First-principles data

scalar-relativistic Hartree-Fock gives the lithium–manganese neutral-atom pair in isolation (zero of energy at infinitely separated atoms, lowest electronic state obtained) (remark: not checked against measurements) an interaction energy (1.3 Å apart) of 8.511 eV, an interaction energy (1.4 Å apart) of 6.676 eV, an interaction energy (1.5 Å apart) of 5.320 eV, an interaction energy (1.6 Å apart) of 4.273 eV, an interaction energy (1.8 Å apart) of 2.777 eV and an interaction energy (2 Å apart) of 1.821 eV.